Simulation summary

| Crystal | System | Method | Result |
|---|---|---|---|
| gaseous SiCl2F2 | - | PBE0-D3(BJ) | distance between bonded Si and F atoms 1.57 Å; distance between bonded Si and Cl atoms 2.01 Å |
| transition state for WF6 + cyclo[CH2SiH2CH2SiH2] → W(CH2SiH2CH2SiH2F)F5 in the gas phase | singlet path; second reactant: a molecular model of a carbosilane ring of two Si; surface modeled: a low-k organosilicate | ωB97X-D3(BJ) | Si···F separation in the nascent bond 2.01 Å; Si–F Mayer bond order (forming bond) 0.38 |
| intermediate in the aqueous cleavage of the Si-F bond of SiH3-F by OH⁻ | 3 further explicit waters, etchant at 1 mol/L, associative path; at this point: adduct | B3LYP-D4/C-PCM | Si–F distance to the leaving group 1.780 Å; silicon–oxygen distance in the new bond 1.850 Å; angle between the newly formed bond and the leaving-group bond 177 ° |
| pre-reaction complex of the gas-phase reaction MoOF4 + Si(OCH3)(OSiH3)3 → MoO(CH3O)F3 + SiF(OSiH3)3 | singlet; second reactant: a molecular model of a methoxy group; surface modeled: silica | ωB97X-D3(BJ) | r_Si–F (bond formed during the reaction) 3.00 Å; Si-F Mayer bond order (bond formed by the reaction) 0.00 |
| gaseous SiF2ClI⁺ | doublet, cation of: chlorodifluoroiodosilane | ωB97X-D3(BJ) | centre-to-ligand Si–F distance 1.553 Å; internuclear separation R(Si–Cl) 1.967 Å; internuclear separation R(Si–I) 2.534 Å; ∠Cl–Si–F 116 °; ∠Cl–Si–I 101 °; θ(F–Si–F) 112 ° |
| gaseous SiF3(NHMe)⁺ | doublet, cation of: trifluoro(methylamino)silane | ωB97X-D3(BJ) | centre-to-ligand Si–F distance 1.552 Å; internuclear separation R(Si–N) 1.821 Å; smallest F–Si–F valence angle 114 °; maximum F–Si–F valence angle 115 °; narrowest F–Si–N angle 104 °; widest angle at silicon between Si–F and Si–N bonds 105 ° |
| first transition state in the aqueous cleavage of the Si-F bond of Si(OSiH3)2(OH)-F (a cluster model of fluorinated SiO2) by acid hydrolysis with H3O⁺ | 3 further explicit waters, etchant at 1 mol/L, associative path; at this point: Si-O forms | B3LYP-D4/C-PCM | Si–F distance to the leaving group 1.648 Å; imaginary frequency magnitude 150 1/cm; interatomic distance r(Si-O) for the developing bond 2.337 Å; attack angle relative to the bond to the leaving group 178 ° |
| first transition state in the aqueous cleavage of the Si-F bond of Si(OSiH3)3-F (a cluster model of fluorinated SiO2) by water (helped by F⁻) | 3 further explicit waters, etchant at 1 mol/L, associative path; at this point: Si-O forms | B3LYP-D4/C-PCM | Si–F distance to the leaving group 1.653 Å; imaginary frequency magnitude 138 1/cm; interatomic distance r(Si-O) for the developing bond 2.314 Å; attack angle relative to the bond to the leaving group 180 ° |